| crystal | case | functional | remark | thermochemical threshold at 0 K [eV] |
|---|---|---|---|---|
| electron-attachment-induced CO loss from gas-phase Ir(SiH3)(CO)2 giving Ir(SiH3)(CO)⁻ | - | CCSD(T)//ωB97X-D3(BJ) | not checked against measurements; includes a large, rough spin-orbit shift | -0.10 |
| gas-phase dissociative ionization e⁻ + GaH3(NMe3) → GaH3⁺ (as loosely held pieces) + NMe3 + 2 e⁻ | - | r2SCAN-D4//ωB97X-D3(BJ) | not checked against measurements | 11.27 |
| NiCl2⁻ formation from gaseous NiCl2(NH3) by electron-induced dipolar dissociation with loss of NH3⁺ | - | CCSD(T)//ωB97X-D3(BJ) | not checked against measurements | 8.32 |
| gas-phase reaction e + SnH2(SiH3) → SnH(SiH3)⁺ + H + 2e with rearrangement of the fragment ion | - | PBE0-D3(BJ)//ωB97X-D3(BJ) | not checked against measurements | 9.50 |
| the gas-phase dissociative ionization e⁻ + CoCp(CO)2 → CoCp(CO)⁺ + CO + 2 e⁻ | - | PBE0-D3(BJ)//ωB97X-D3(BJ) | not checked against measurements; the double hybrid and the other functionals disagree; a ground state's spin is unsure | 8.63 |
| gas-phase ion-pair formation e⁻ + VO(OMe)2 → V(OMe)2⁺ + O⁻ + e⁻ | - | PBE0-D3(BJ)//ωB97X-D3(BJ) | not checked against measurements | 11.42 |
| the gas-phase dissociative ionization e⁻ + RuOBr4 → RuBr4⁺ + O + 2 e⁻ | - | B2GP-PLYP-D3(BJ)//ωB97X-D3(BJ) | not checked against measurements | 12.56 |
| the gas-phase ion-pair formation e⁻ + InH(OMe) → In(OMe)⁺ + H⁻ + e⁻ | - | B2GP-PLYP-D3(BJ)//ωB97X-D3(BJ) | not checked against measurements | 8.55 |
| gas-phase DEA reaction NiCl2(C2H4) + e⁻ → NiCl(C2H4) + Cl⁻ | - | PBE0-D3(BJ)//ωB97X-D3(BJ) | not checked against measurements | -0.88 |
| dissociative ionization of gas-phase SiH2BrI by electron impact to give SiH2I⁺ + Br + 2e⁻ | - | PBE0-D3(BJ)//ωB97X-D3(BJ) | not checked against measurements | 11.53 |
| gas-phase dissociative electron attachment e⁻ + HfI(NMe2)3 → HfI(NMe2)2 + NMe2⁻ | - | ωB97M-V//ωB97X-D3(BJ) | not checked against measurements | 3.83 |
| gas-phase ion-pair formation e⁻ + InMe2(iBu) → InMe(iBu)⁺ + CH3⁻ + e⁻ | - | B2GP-PLYP-D3(BJ)//ωB97X-D3(BJ) | not checked against measurements | 8.19 |
| gas-phase DEA reaction TeH(NCO) + e⁻ → Te(NCO) + H⁻ | - | B2GP-PLYP-D3(BJ)//ωB97X-D3(BJ) | not checked against measurements | 1.97 |
| gas-phase dissociative electron attachment e⁻ + SnMe2Et → SnMeEt + CH3⁻ | - | B2GP-PLYP-D3(BJ)//ωB97X-D3(BJ) | not checked against measurements | 1.64 |
| gas-phase dissociative ionization e⁻ + Co(CO)2(NO)(CNMe) → Co(CO)2(NO) + CNMe⁺ + 2 e⁻ | CNMe: methyl isocyanide | PBE0-D3(BJ)//ωB97X-D3(BJ) | not checked against measurements | 12.79 |
| gas-phase dissociative electron attachment e⁻ + Ta(NtBu)Br → Ta(NtBu) + Br⁻ | - | ωB97M-V//ωB97X-D3(BJ) | not checked against measurements; a ground state's spin is unsure; spin-contaminated | 0.56 |
| the gas-phase dissociative electron attachment e⁻ + NCl2Br → NCl2 + Br⁻ | - | ωB97M-V//ωB97X-D3(BJ) | not checked against measurements | -2.27 |
| gas-phase dissociative ionization e⁻ + Ru(Me-amd)(CO) → Ru(Me-amd) + CO⁺ + 2 e⁻ | Me-amd: N,N'-dimethylacetamidinato | r2SCAN-D4//ωB97X-D3(BJ) | not checked against measurements; a ground state's spin is unsure | 16.91 |
| gas-phase dissociative electron attachment e⁻ + LaCl3(NCMe) → LaCl3⁻ + MeCN | NCMe: acetonitrile | ωB97M-V//ωB97X-D3(BJ) | not checked against measurements | -0.21 |
| gas-phase dissociative ionization e⁻ + Ni(CO)3(NMe3) → Ni(CO)3 + NMe3⁺ + 2 e⁻ | - | PBE0-D3(BJ)//ωB97X-D3(BJ) | not checked against measurements | 8.28 |
| gas-phase dissociative ionization e⁻ + BMe3(PH3) → BMe2(PH3)⁺ + CH3 + 2 e⁻ | - | ωB97M-V//ωB97X-D3(BJ) | not checked against measurements | 9.06 |
| the gas-phase dissociative ionization e⁻ + OsO2Cl → OsOCl⁺ + O + 2 e⁻ | - | PBE0-D3(BJ)//ωB97X-D3(BJ) | not checked against measurements; a ground state's spin is unsure | 15.18 |
| Br-loss channel forming InBr2⁻ in DEA to gaseous InBr3 | - | B2GP-PLYP-D3(BJ)//ωB97X-D3(BJ) | not checked against measurements | -0.21 |
| gas-phase dissociative electron attachment e⁻ + Mo(MeCp)(CO) → Mo(MeCp)⁻ + CO | - | ωB97M-V//ωB97X-D3(BJ) | not checked against measurements; a ground state's spin is unsure | 1.19 |
| the gas-phase ion-pair formation e⁻ + Zn(OiPr) → Zn⁺ + OiPr⁻ + e⁻ | - | B2GP-PLYP-D3(BJ)//ωB97X-D3(BJ) | not checked against measurements | 8.84 |
| NH2⁻ formation from gaseous TaF(NH2) by electron-induced ion-pair dissociation, leaving TaF⁺ | - | ωB97M-V//ωB97X-D3(BJ) | not checked against measurements; a ground state's spin is unsure | 11.57 |
| gas-phase DEA reaction CH2FCH2F + e⁻ → CH2FCH2 + F⁻ | parent molecule: 1,2-difluoroethane | PBE0-D3(BJ)//ωB97X-D3(BJ) | not checked against measurements | 1.43 |
| NH2⁻ formation from gaseous HfCl2(NH2) by electron-induced ion-pair dissociation, leaving HfCl2⁺ | - | r2SCAN-D4//ωB97X-D3(BJ) | not checked against measurements | 11.46 |
| dissociative ionization of gas-phase CH2I by electron impact to give CH2⁺ + I + 2e⁻ | - | PBE0-D3(BJ)//ωB97X-D3(BJ) | not checked against measurements | 13.34 |
| the gas-phase dissociative ionization e⁻ + OsOF4 → OsF4 + O⁺ + 2 e⁻ | - | r2SCAN-D4//ωB97X-D3(BJ) | not checked against measurements; a ground state's spin is unsure | 18.82 |
| gas-phase dissociative ionization e⁻ + PH2(iPr) → PH2 + iPr⁺ + 2 e⁻ | - | PBE0-D3(BJ)//ωB97X-D3(BJ) | not checked against measurements | 10.07 |
| gas-phase DEA reaction HNSi + e⁻ → SiN + H⁻ | parent molecule: iminosilylene | B2GP-PLYP-D3(BJ)//ωB97X-D3(BJ) | not checked against measurements | 5.03 |